- amorphous gallium zinc oxide with an atomic Ga:Zn ratio of 2:1, Ga atom (bonded to 4 O at 1.82 to 1.88 Å), quenched sample no. 2, free of defects: HSE06 on r²SCAN geometries (remark: such values missed their lab check; a learned potential made the glass) NQCC C_Q for Ga-71 -13.9 MHz
- H_i close to the Si(001)–Al2O3 boundary, 0.2 Å into the Si from interface 2, the lower (001) face of Si against Al2O3, bonded to 1 O at charge +1, bonded to 1 Si at charge -1: TASK (remark: one site in one model; one charge is only metastable; the same calculation in HSE06 missed its lab check) 0/-1 trap level above the silicon valence band edge -0.41 eV
- aqueous conversion of [TiO(CHO2)(OH)(H2O)3] (distorted octahedral, singlet, ligand bound by 1 carboxyl O) to [Ti(CH2O2)(OH)4] (trigonal bipyramidal, singlet, ligand bound by 1 carboxyl O, protonated at carboxyl O), balanced by liquid water; ligand, in any protonation state: formate: PBE0-D3(BJ)/SMD//B3LYP-D4 with no outer waters (remark: not checked against measurements) ΔG°(25 °C) -4.0 kJ mol⁻¹
- amorphous mixed oxide of indium, gallium and zinc in the atomic proportions 1:3:2, Zn atom (bonded to 4 O; 3.98 Å from the defect) at an O vacancy (charge 0; the missing O was bonded to 1 In, 1 Ga and 2 Zn; nearest metals Ga at 1.5 Å, Zn at 1.5 Å, Zn at 2.3 Å, In at 2.7 Å and Ga at 3.4 Å): r²SCAN (remark: such values missed their lab check; a learned potential made the glass) C_Q(⁶⁷Zn) 31.2 MHz, quadrupole asymmetry parameter η 0.35
- bare Mo(110), reaction Ru(tmm)(CO)3 → Ru(tmm)(CO)2* + CO* (Ru(tmm)(CO)3 = tricarbonyl(trimethylenemethane)ruthenium) at a full inhibitor layer of 3-hexyne (bound by hexyne → C6H9* + ½ H2; 3.3 per nm²), 1.54 nm² cell: r²SCAN+rVV10 (remark: not checked against measurements; from a constrained structure, not a true saddle) apparent barrier (transition state vs. separated reactants) 1.39 eV, Ea from the adsorbed state 1.90 eV, transition-state energy difference between the inhibited and uninhibited surfaces (inhibited − uninhibited, each at its best site) 6.74 eV
- a-Al2O3/a-InGa3Zn2O8 stack, Ga atom (bonded to 4 O at 1.86 to 1.93 Å; 2.0 Å from the defect's centre; 0.9 Å into the amorphous Al2O3 from the interface) at an O vacancy with added 2 H (charge +2; 0.9 Å into the amorphous InGa3Zn2O8 from the interface) in a stack: PBEsol ΔSCF on HSE06 geometries (remark: atoms' shifts narrowly missed their lab check; one small model of the interface; includes a wider rearrangement of the stack; includes this model's interface dipole) Ga 2p XPS peak shift toward higher binding energy from the average position inside the amorphous InGa3Zn2O8 before the defect is introduced 0.65 eV, initial-state Ga 2p CLS vs. the mean line of the defect-free a-InGa3Zn2O8 interior 0.53 eV, Ga 2p CLS, screening part (ref. mean line inside defect-free a-InGa3Zn2O8) 0.12 eV
- methylated amorphous SiO2 (a model of SiOCH), with 2.8 Si-CH3 and 1.4 OH per nm², bis(cyclopentadienyl)cobalt adsorbed, 1.45 nm² cell: transition-state theory on r²SCAN+rVV10 (remark: not checked against measurements; one patch of a glass that a learned potential made; the slab may have a lower form) Arrhenius E_des for intact molecular desorption at 250 °C 0.57 eV, log10 of the pre-exponential factor for molecular desorption in s⁻¹ at 250 °C 17.1, log10 of the rate constant for non-dissociative desorption in s⁻¹ at 150 °C 10.3, log10 of the rate constant for non-dissociative desorption in s⁻¹ at 250 °C 11.6, log10 of the rate constant for non-dissociative desorption in s⁻¹ at 350 °C 12.5, log10 of the rate constant for non-dissociative desorption in s⁻¹ at 450 °C 13.1
- otherwise hydrogen-terminated Si(110) surface, band of the antisymmetric deformation of SiH3 bonded to Ge (4 modes per cell) at the reacting site after the step Si2H6(g) → SiH3* + SiH3* (at two bonded surface atoms (bare Ge and bare Ge)), computational cell 1.3 nm² in area: r²SCAN+rVV10 (remark: the product may have lower forms) lowest harmonic frequency in the band 929 cm-1, highest harmonic frequency in the band 950 cm-1
- SnNbS2 (P63/mmc, no. 194), at the r2SCAN equilibrium geometry: r²SCAN + Boltzmann transport with a constant relaxation time (remark: this method missed its lab check on Hall coefficients for a constant mean free path; the mean Hall coefficient's sign depends on the scattering that is assumed; so anisotropic that a polycrystal's value can lie far from the mean) normal Hall coefficient at 295 K (low field along a, negative for n-type conduction) 1.56 ×10⁻¹⁰ m³/C, ordinary Hall resistivity per unit field ρH/B at 295 K for weak B along c (negative for electron-like conduction) -0.203 ×10⁻¹⁰ m³/C, directionally averaged low-field Hall coefficient R0 at T = 295 K 0.970 ×10⁻¹⁰ m³/C
- gas-phase ion-pair formation e⁻ + GaMe2(iPr) → GaMe(iPr)⁺ + CH3⁻ + e⁻: ωB97M-V//ωB97X-D3(BJ) (remark: not checked against measurements) 0 K thermochemical threshold energy 8.92 eV
- gas-phase reaction MoCp(CO)2(NO) → Mo(CO)2(NO) + Cp: a collision-limit estimate on ωB97M-V//PBE0-D3(BJ) with Lindemann falloff (remark: not checked against measurements; unsure, as CCSD(T) disagrees) log k upper limit (base 10, k in s⁻¹) at 300 °C and 100 Pa N2 -24.8
- Au (gold) (Fm-3m, no. 225), slip by 1/6[11-2] on the (111) plane, 2% biaxial tensile strain in the plane: PBEsol on r²SCAN geometries (remark: not checked against measurements) γus (normal relaxation only) 149 mJ/m², γ-surface energy at the full slip vector, atoms relaxed only perpendicular to the slip plane 72.4 mJ/m²
- gaseous Ta(NEtMe), name: (ethylmethylamido)tantalum: ωB97M-V//ωB97X-D3(BJ) (remark: not a one-electron transition, so may not be a spectrum's first strong band) Ta(6s) character of the hole left by vertical ionisation 81 %, Ta(5d) character of the hole left by vertical ionisation 15 %, r.m.s. radius of the orbital that loses an electron on vertical ionisation 1.9 Å
- single O atom on freestanding 1L h-BN with one V_B defect: transition-state theory on r²SCAN+rVV10 (remark: not checked against measurements; a lower path may be missing; only between two bound sites, not for getting free; leaving the opening costs more; rough, by a factor of ten or more; no tunnelling) log₁₀ of the rate in s⁻¹ of crossing the membrane's permeation barrier from the landing site (T = 25 °C) 4.5, log10 of the prefactor for crossing the barrier through the sheet in s⁻¹ (from where it lands, 25 °C) 12.8, log₁₀ of the rate in s⁻¹ of crossing the membrane's permeation barrier from the landing site (T = 400 °C) 9.2, log10 of the prefactor for crossing the barrier through the sheet in s⁻¹ (from where it lands, 400 °C) 12.8
- the reaction RhCl(PF3)2* → RhCl(PF3)* + PF3* on Rh(111) precovered with 5.1 H per nm², 1.57 nm² cell: harmonic transition-state theory on rev-vdW-DF2 (remark: this method missed its lab check on clean surfaces' barriers; may be too fast, as any rise to the separated fragments isn't counted) log10(sr) at 300 °C, with sr the reactive sticking coefficient without blocking by the layer 0.0
- gas-phase dissociation CuF(vtms) → Cu(vtms) + F, vtms: vinyltrimethylsilane: PBE0-D3(BJ)//ωB97X-D3(BJ) (remark: not checked against measurements) bond dissociation energy at 0 K 5.60 eV
- perovskite BaTiO3, (110) film at -2% biaxial strain, space group Amm2, pseudocubic axes a ≤ b: GGA-PBEsol (remark: not checked against measurements) lattice constant a 3.978 Å, cell length b 3.978 Å, c-axis length 3.910 Å, volume per formula unit 61.83 Å³, average cation–anion–cation bond angle between linked octahedra 173.3 °, largest absolute difference between a cell angle and 90° 1.9 °
- gas-phase DEA reaction CH2ClCH2Cl + e⁻ → CH2ClCHCl + H⁻, parent molecule: 1,2-dichloroethane: CCSD(T)//ωB97X-D3(BJ) (remark: not checked against measurements) 0 K thermochemical threshold energy 3.42 eV
- Pca2_1 Hf0.5Zr0.5O2 (011) slab in vacuum (8 cation layers), polar axis: c, ordering: alternate Hf and Zr planes, adsorbate loading per face: 1 NH3 per 37 Å²: r²SCAN+rVV10 (remark: not checked against measurements; it may have no barrier to the lower form; only metastable) effective coordination number (ECN) in cation layer 7, counting from the positively polarised face 6.3, effective coordination number (ECN) in cation layer 8, counting from the positively polarised face 5.8
- perovskite SrTiO3 with 1 Y for Sr and 1 Al for Ti in 8 formula units, one quasi-random cell, stress-free: r²SCAN+rVV10 (remark: not checked against measurements) excess energy over a mechanical mixture of 0.875 perovskite SrTiO3 and 0.125 perovskite YAlO3 104.5 meV per formula unit
- N dopant at the O site of amorphous Ga-Zn-O with cation ratio Ga:Zn = 1:5, 4-fold O site, pre-defect Zn–O distances 1.90/1.95/1.99/2.06 Å: r²SCAN (remark: a learned potential made the glass; not checked against measurements, and a related check on crystals missed; a single hole may be bound too weakly; one site in one model; the holes would rather be in the valence band) transition level ε(1+/0) measured down from the CBM 1.37 eV, transition level ε(1+/0) measured from the VBM -0.07 eV
- elementary step CCHCO* + * → CHC* + CO* on Ir(111): harmonic transition-state theory on r²SCAN+rVV10//rev-vdW-DF2 (remark: the same calculation in rev-vdW-DF2 missed its lab check on barriers) log10 of the forward rate constant in s⁻¹ at 200 °C 7.0, log10 of the forward rate constant in s⁻¹ at 300 °C 8.2, log10 of the forward rate constant in s⁻¹ at 400 °C 9.0, log10 of the site-normalized backward rate constant in s⁻¹ at unit coverages, 300 °C 1.4
- fluorine incorporated in place of oxygen in an amorphous oxide of In, Ga and Zn in the atomic ratio 1:2:1, on a host O site, original nearest neighbours Ga (1.82 Å), Ga (1.90 Å) and In (2.20 Å): r²SCAN (remark: a learned potential made the glass; not checked against measurements; one site in one model) reaction energy for filling the oxygen vacancy with ½F2 (charge state 0 → +1, Fermi level at the CBM, negative if favorable) -4.71 eV, reaction energy for filling the oxygen vacancy with ½F2 (charge state +2 → +1, Fermi level at the CBM, negative if favorable) -4.29 eV
- RhH(PF3)* → RhH* + PF3* on Al/Rh-terminated RhAl(110): rev-vdW-DF2 (remark: this method missed its lab check; the barrier may be too low, as DFT didn't follow the whole path; an earlier saddle may be higher) activation energy (Ea) relative to the adsorbed reactant state 0.96 eV
- water-mediated B–F bond cleavage in aqueous [B(OH)2F–F]⁻, 3 further explicit waters, in pure water, dissociative path: LC-ωPBE-D3(BJ)/SMD//B3LYP-D4 (remark: this method missed its lab check; the change with temperature is unreliable) log10 of the pseudo-first-order Eyring rate constant per bond in s⁻¹ at 80 °C in pure water 2.1, log10 of the pseudo-first-order Eyring rate constant per bond in s⁻¹ at 160 °C in pure water 2.6
- GaN (gallium(III) nitride), Ti_{i}, Q = +3, S = 1/2, point group ~Cs: DD-PBE0 on HSE06 geometries total gallium spin population 0.07 electrons, total nitrogen spin population 0.10 electrons, total titanium spin population 0.82 electrons
- bare, unpassivated (110) IrO2, surface O atom (bonded to 2 Ir; level with the surface's top heavy atom; one of 6 alike): r²SCAN+rVV10 (remark: the thin slab distorts) r(O-Ir) 1.96 Å
- the gas-phase dissociative ionization e⁻ + FeH(CO)4 → Fe(CO)4⁺ + H + 2 e⁻: PBE0-D3(BJ)//ωB97X-D3(BJ) (remark: not checked against measurements; a ground state's spin is unsure) 0 K thermochemical threshold energy 9.75 eV
- beta-Ga2O3 (C2/m), Ni on Ga's site, in its lowest form at each charge: HSE (remark: the supercell may bias an open shell's anisotropy; not checked against measurements) CTL (0/-1) referenced to the valence band edge, cell volume changed hydrostatically by -1.5% 1.842 eV, CTL (0/-1) referenced to the valence band edge, cell volume changed hydrostatically by +1.5% 1.668 eV, thermodynamic transition level ε(0/-1) relative to the valence band maximum under -2% biaxial strain in the (001) plane 1.928 eV, thermodynamic transition level ε(0/-1) relative to the valence band maximum under +2% biaxial strain in the (001) plane 1.471 eV, ε(0/-1) − E_VBM under [100] uniaxial stress at -1% strain 1.802 eV, ε(0/-1) − E_VBM under [100] uniaxial stress at +1% strain 1.710 eV
- amorphous WO3 with 4.1 × 10¹⁴ OH/cm² (model of W native oxide), reaction O-H* + Hf(NMe2)4 → O-Hf(NMe2)3* + HNMe2 (Hf(NMe2)4 = tetrakis(dimethylamido)hafnium) at a full inhibitor layer of trimethoxy(propyl)silane (bound by Si(nPr)(OMe)3 + H* → SiC5H13O2* + CH4O; 2.0 per nm²), less one molecule per cell,, 1.46 nm² supercell, gas pressure 10 Pa: transition-state theory on r²SCAN+rVV10 (remark: not checked against measurements; from a constrained structure, not a true saddle; one patch of a glass that a learned potential made; with estimated vibrations) log10(r_net / s⁻¹) per site at 150 °C, competing reactions neglected 2.2, log10(r_net / s⁻¹) per site at 250 °C, competing reactions neglected 0.7, log10(r_net / s⁻¹) per site at 350 °C, competing reactions neglected -0.2
- atomic C on the Ru(0001) surface, 1.7 C atoms/nm², most stable site: BEEF-vdW on rescaled rev-vdW-DF2 geometries (remark: the same calculation in rev-vdW-DF2 missed its lab check on pure metals) adsorption energy of carbon with respect to gaseous CH4 less 2 H2 (negative values are exothermic) 1.25 eV
- grain-boundary H in fcc Cu (Σ13 symmetric tilt, plane (320), axis [001]), interstitial occupancy, solute areal density of 4.34×10¹⁴ cm⁻²: LAK + Landauer transport (remark: the same calculation in r2SCAN missed its lab check on pure metals' clean boundaries; may not be converged) change in specific resistance relative to the clean grain boundary 0.081 fΩ m², specific resistance 0.202 fΩ m², mean reflection coefficient for electrons 19.0 %, Landauer conductance divided by cross-sectional area 0.9419 ×10¹⁵ S/m²